DFT results

Calculations on ordered In0.4Ga0.6 (Fdd2, orthorhombic) with r2SCAN yield an abs. cross section per particle volume (small sphere in water, 400–700 nm) of 4.6 μm²/μm³ and an abs. cross section per particle volume (small sphere in water, 700–1350 nm) of 1.3 μm²/μm³. With r2SCAN, we obtain for CeMg2Rh3 (P-3m1) an abs. cross section per particle volume (small sphere in water, 400–700 nm) of 13 μm²/μm³ and an abs. cross section per particle volume (small sphere in water, 700–1350 nm) of 4.5 μm²/μm³. With r2SCAN, we obtain for LuCr2Si2 (I4/mmm, tetragonal) an abs. cross section per particle volume (small sphere in water, 400–700 nm) of 12 μm²/μm³ and an abs. cross section per particle volume (small sphere in water, 700–1350 nm) of 4.7 μm²/μm³. With r2SCAN, we obtain for Sc2RhAl (P4/mmm) an abs. cross section per particle volume (small sphere in water, 400–700 nm) of 16 μm²/μm³ and an abs. cross section per particle volume (small sphere in water, 700–1350 nm) of 5.6 μm²/μm³. With r2SCAN, we obtain for TbFe2Ge2 (I4/mmm) an abs. cross section per particle volume (small sphere in water, 400–700 nm) of 18 μm²/μm³ and an abs. cross section per particle volume (small sphere in water, 700–1350 nm) of 5.7 μm²/μm³. Calculations on ScPd9Ga2 (P4/mmm, tetragonal) with r2SCAN yield an abs. cross section per particle volume (small sphere in water, 400–700 nm) of 12 μm²/μm³ and an abs. cross section per particle volume (small sphere in water, 700–1350 nm) of 4.6 μm²/μm³. Calculations on InSn2 (I4/mmm, tetragonal) with r2SCAN yield an abs. cross section per particle volume (small sphere in water, 400–700 nm) of 4.2 μm²/μm³ and an abs. cross section per particle volume (small sphere in water, 700–1350 nm) of 1.4 μm²/μm³. With r2SCAN, we obtain for Hf6N5 (C2/m, monoclinic) an abs. cross section per particle volume (small sphere in water, 400–700 nm) of 18 μm²/μm³ and an abs. cross section per particle volume (small sphere in water, 700–1350 nm) of 4.1 μm²/μm³.